Simulation summary

the (013) twin boundary in monoclinic HfO2
functional: HSE06
remark: from thin grains and few k-points, so it can be tenths of an eV off; a lower structure may exist; may depend on the cell's size
calculated Eg: 5.41 eV
highest occupied level relative to the bulk VBM: 0.26 eV
energy of the lowest empty state relative to the bulk conduction-band edge: -0.01 eV

Pca2₁ ZrO2 with an uncompensated oxygen-vacancy concentration of 1.56% of the O sublattice, (111) layer strained -2% along both in-plane axes, Zr32O63 cell, single ferroelectric domain, long axis labeled 1, polarized along axis 3 relative to the fluorite structure
functional: LDA
remark: not checked against measurements
elastic constant C11: 436 GPa
elastic constant C22: 395 GPa
elastic constant C33: 335 GPa
elastic constant C23: 132 GPa
elastic constant C13: 144 GPa
elastic constant C12: 196 GPa

gas-phase dissociative ionization e⁻ + Zr(NMe2) → Zr + NMe2⁺ + 2 e⁻
functional: B2GP-PLYP-D3(BJ)//ωB97X-D3(BJ)
remark: not checked against measurements; a ground state's spin is unsure; an atom's spin-orbit lowering may be too small; the ion is taken intact, though it has a lower isomer
thermodynamic energy threshold E_thr at 0 K: 12.35 eV

thiophene adsorbed on bare CoSi2(111), ending in a Si-Co-Si trilayer, 0.91 intact molecules per nm²
functional: vdW-DF2
shortest bond from adsorbate S to surface Co: 2.38 Å

a-In–Ga–Zn–O with cation ratio In:Ga:Zn = 10:1:1, In atom (bonded to 5 O; 2.26 Å from the defect) at an O vacancy holding one H (charge -1; as H on metal; the missing O was bonded to 3 In and 1 Zn; nearest metals In at 1.7 Å, In at 2.0 Å, In at 2.3 Å, In at 3.5 Å and In at 3.9 Å)
functional: HSE06 on r2SCAN geometries
remark: such values missed their lab check, which had only other elements; a learned potential made the glass; it may ionize in a larger cell; metals trap two of the electrons, and in HSE06 such forms are almost never as stable as charge +1
¹¹⁵In quadrupolar coupling constant C_Q: 311 MHz

gas-phase dissociative electron attachment e⁻ + Zr(OMe)3 → Zr(OMe)2 + OCH3⁻
functional: CCSD(T)//ωB97X-D3(BJ)
remark: not checked against measurements; a ground state's spin is unsure
thermodynamic energy threshold E_thr at 0 K: 3.69 eV

the aqueous equilibrium [VO(OH)3] + C3H4O4 ⇌ [VO(C3H2O4)(OH)(H2O)2], ligand, in any protonation state: malonate
functional: ωB97M-V/SMD//B3LYP-D4 with 12 explicit outer waters plus a DLPNO-CCSD(T) correction found without them
remark: not checked against measurements, and ωB97M-V/SMD's mean absolute error on binding constants is 1.8 log units; a large T1 diagnostic
log Keq at 25 °C: 5.5

clean tungsten (110) versus OH-terminated amorphous SiO2 (4.1 OH/nm²), initial uptake of dichlorobis(cyclopentadienyl)hafnium after the inhibitor aniline (100 Pa; a full layer wherever it stays), p_precursor = 10 Pa
functional: transition-state theory on optB88-vdW//r2SCAN+rVV10 (no better than guessing on published processes)
remark: r2SCAN+rVV10 missed its lab check on sticking probabilities; first steps on ideal surfaces, not a film's selectivity; one patch of a glass that a learned potential made; the reference surface relaxed to a lower form; the slab has a lower form; this approach missed its lab check on selectivity; uptake on SiO2 may be too low; uptake on W(110) may be too high
log10[uptake rate on W(110) / uptake rate on SiO2] at 250 °C: 0.7
log10[uptake rate on W(110) / uptake rate on SiO2] at 350 °C: 0.8

solid Ti(C4H9Se)2(C5H5)2 (C4H9Se has SMILES CC(C)(C)[Se-]), molecular crystal, space group C2/c, 2 formula units per primitive cell, an ordered model of a disordered crystal
functional: r2SCAN-D4//rev-vdW-DF2
remark: the same calculation in rev-vdW-DF2 missed its lab check on differences between like compounds
sublimation energy excluding zero-point and thermal contributions: 109.1 kJ/mol
enthalpy of sublimation at 298 K: 107.2 kJ/mol
D4 term of the sublimation energy excluding zero-point and thermal effects: 78.3 kJ/mol

diamond-cubic germanium, titanium substitutional
functional: HSE06
dNN(Ti–Ge) at q = 0: 2.46 Å
off-center distance of the Ti dopant, charge state 0: 0.87 Å

amorphous In-Ga-Zn oxide (In:Ga:Zn = 4:2:3), O atom (bonded to 1 In, 1 Ga and 1 Zn at 1.85 to 2.19 Å), defect-free, quenched sample 3
functional: HSE06 on r2SCAN geometries
remark: such values missed their lab check; a learned potential made the glass
¹⁷O quadrupolar coupling constant C_Q: 5.89 MHz

(111) surface of cubic bixbyite Y2O3, initially clean, following adsorption of 6.2 HCl nm⁻², 1.94 nm² surface cell
functional: r2SCAN+rVV10
remark: a rebuilt layer, which a real surface needn't reach
mean QTAIM (Bader) atomic charge in the starting surface, surface O subsequently bonded to 1 added H: -1.45 e
mean QTAIM (Bader) atomic charge of surface O in the modified surface, 1 added H attached: -1.37 e
average initial length of the O–Y back bonds left unbroken by the modification, for surface O atoms that bond to 1 added H: 2.199 Å
final mean length of surviving O–Y back bonds at surface O coordinated by 1 added H: 2.364 Å

low-density amorphous InGaZnO4 (4.75 g/cm³), O atom (bonded to 3 In and 1 Ga; to 2 In and 1 Ga without the defect; 3.36 Å from the defect) at an O vacancy (charge 0; the missing O was bonded to 3 In; nearest metals In at 1.9 Å, In at 2.1 Å, In at 2.4 Å, Ga at 3.3 Å and Ga at 3.6 Å)
functional: r2SCAN
remark: such values missed their lab check; a learned potential made the glass
¹⁷O quadrupolar coupling constant C_Q: 3.58 MHz
asymmetry parameter of the nuclear quadrupole interaction: 0.79

β-Si3N4 (P63/m), Al on Si's site next to interstitial O, charge 0, spin 1/2, about C1 symmetry, nucleus: Al with 4 N at 1.80 to 1.99 Å and 1 O at 1.99 Å, part of the defect, 1.99 Å from the atom with the most spin
functional: PBEsol on HSE06 geometries
quadrupole coupling constant CQ(²⁷Al): 17.1 MHz
Voronoi spin population of the atom: 0.000 electrons

bare (0001) face of ruthenium, reaction AlMe3 → AlMe2* + Me* (AlMe3 = trimethylaluminium) at a full inhibitor layer of acetic acid (bound by AcOH → C2H3O2* + ½ H2; 7.6 per nm²), less one molecule per cell,, 1.57 nm² supercell, gas pressure 10 Pa
functional: transition-state theory on optB88-vdW//r2SCAN+rVV10
remark: not checked against measurements; from a constrained structure, not a true saddle; the top may be a constrained point on the way into the layer; with estimated vibrations
Arrhenius activation energy Ea with the adsorbed state as initial state, T = 250 °C: 0.46 eV
log k (base 10, k in s⁻¹) for the surface reaction from the adsorbed state at 250 °C: 8.7
log10 of the backward rate constant (s⁻¹) at 250 °C: 1.4
log10(r_fwd / s⁻¹) per site at 250 °C, reverse reaction neglected: 2.1

a-In–Ga–Zn–O with cation ratio In:Ga:Zn = 1:3:2, Zn atom (bonded to 4 O; 3.52 Å from the defect) at an O vacancy holding two H (charge 0; as two H on metals; the missing O was bonded to 2 In and 1 Ga; nearest metals In at 1.8 Å, Ga at 1.8 Å, In at 2.3 Å, Ga at 3.1 Å and Ga at 3.2 Å)
functional: LAK on r2SCAN geometries
remark: such values missed their lab check; a learned potential made the glass
C_Q(⁶⁷Zn): 15.9 MHz